Computed values

Compound; Space group; Case; Functional; Remark; Result
orthorhombic Cs3Cl2Br; Immm, orthorhombic; under uniaxial strain of -3.6% in the [100] direction, other dimensions fixed; PET-MAD-S 1.6 (machine-learned potential); -; "strain energy 4.059 meV/atom; stress along the uniaxial loading direction (positive for tension) -0.833 GPa"
monoclinic Mo3WN4; C2/m, monoclinic; under uniaxial strain of +3% in the [010] direction, other dimensions fixed; PET-OMat-S (machine-learned potential); -; "strain energy 13.93 meV/atom; stress along the uniaxial loading direction (positive for tension) 14.20 GPa"
Sr3ZrSn2O9; Cmmm; +2% biaxial strain in the (010) plane; rigid-ion Morse (force field); -; "strain energy 10.36 meV/atom; mean biaxial stress (tension positive) 5.833 GPa"
tetragonal Sn2LaKO6; P4/mmm, tetragonal; under biaxial strain of +1.6% in the (100) plane; MACE-MPA-0 (machine-learned potential); -; "strain energy 6.510 meV/atom; mean biaxial stress (tension positive) 4.546 GPa"
TiNbAlC; P-3m1; -0.75% biaxial strain in the (0001) plane; PET-MAD-S 1.6 (machine-learned potential); -; "strain energy 1.627 meV/atom; mean biaxial stress (tension positive) -2.492 GPa"
Si8C3Ge5; Cm; +1.2% biaxial strain in the (001) plane; PET-OMat-S (machine-learned potential); -; "strain energy 3.212 meV/atom; mean biaxial stress (tension positive) 2.424 GPa"
hexagonal GaAuSc; P63mc, hexagonal; under biaxial strain of +1.6% in the (0001) plane; PET-MAD-S 1.6 (machine-learned potential); -; "strain energy 5.296 meV/atom; mean biaxial stress (tension positive) 2.873 GPa"
GeSi3; P3m1; -2.4% biaxial strain in the (0001) plane; PET-OMat-S (machine-learned potential); -; "strain energy 15.85 meV/atom; mean biaxial stress (tension positive) -5.176 GPa"
rhombohedral ZnGeAs2; R3m, rhombohedral; +1.8% [1-100]/[0001] shear strain; PET-OMAD-S (machine-learned potential); -; "strain energy 0.561 meV/atom; shear stress τ 0.455 GPa"
orthorhombic SnSiO4; C2221, orthorhombic; under biaxial strain of -1% in the (001) plane; MACE-MPA-0 (machine-learned potential); -; "strain energy 0.393 meV/atom; mean biaxial stress (tension positive) -0.346 GPa"
cubic BiTlCs2Br6; Fm-3m, cubic; under biaxial strain of -0.75% in the (001) plane; PBE; -; "strain energy 0.629 meV/atom; mean biaxial stress (tension positive) -0.280 GPa"
orthorhombic PtTiSi; Pnma, orthorhombic; under biaxial strain of +1.6% in the (001) plane; PET-OMAD-S (machine-learned potential); -; "strain energy 7.056 meV/atom; mean biaxial stress (tension positive) 4.729 GPa"
SnGeS4; -; two-dimensional (2D) nanosheet, uniaxial strain ε_yy = +2%, y in-plane and ⊥ shortest lattice vector; PBE; -; "strain energy 3.055 meV/atom; uniaxial stress (tension positive) 1.390 N/m"
Sb2S3; Pnma; -0.75% uniaxial strain along [010]; PBE+D3(BJ); -; "strain energy 0.338 meV/atom; stress along the uniaxial loading direction (positive for tension) -0.618 GPa"
trigonal CdZnSeTe; P3m1, trigonal; +2% equibiaxial strain in (11-20), other strain components zero; PBEsol; doubtful; strain energy 7.200 meV/atom
ZrSe2; P-3m1; -1.5% uniaxial strain along [11-20]; PBE+D3(BJ); -; "strain energy 2.046 meV/atom; stress along the uniaxial loading direction (positive for tension) -1.600 GPa"
Hg2SeS; P-4m2; -3.6% biaxial strain in the (100) plane; SevenNet-l3i5 (machine-learned potential); -; "strain energy 15.18 meV/atom; mean biaxial stress (tension positive) -2.308 GPa"
m-ZrO2; -; +2% equibiaxial strain in (001), other strain components zero; rigid-ion Morse (force field); -; "strain energy 18.51 meV/atom; mean biaxial stress (tension positive) 12.02 GPa"
ZnI2O6; P21; +1.5% biaxial strain in the (001) plane, other dimensions held; AM05; doubtful: it relaxed to a cell whose proportions differ from the given one's by over 8%; "strain energy 2.133 meV/atom; mean biaxial stress (tension positive) 1.499 GPa"
TiMoN2; P-6; -1% uniaxial strain along [11-20]; r2SCAN; -; "strain energy 1.169 meV/atom; stress along the uniaxial loading direction (positive for tension) -3.546 GPa"
8H-SiC; -; under biaxial strain of +1% in the (0001) plane; PBEsol; -; "strain energy 3.778 meV/atom; mean biaxial stress (tension positive) 5.711 GPa"
Co4NiSi10; R-3m; +3% biaxial strain in the (0001) plane; SevenNet-0 (machine-learned potential); -; "strain energy 12.50 meV/atom; mean biaxial stress (tension positive) 5.460 GPa"
ilmenite-type NbLiO3; -; under biaxial strain of -2.25% in the (0001) plane; PBEsol; -; "strain energy 12.24 meV/atom; mean biaxial stress (tension positive) -7.673 GPa"
tetragonal CuAg; P4/mmm, tetragonal; under uniaxial strain of +3% in the [001] direction, other dimensions fixed; EAM (force field); -; "strain energy 5.688 meV/atom; stress along the uniaxial loading direction (positive for tension) 3.995 GPa"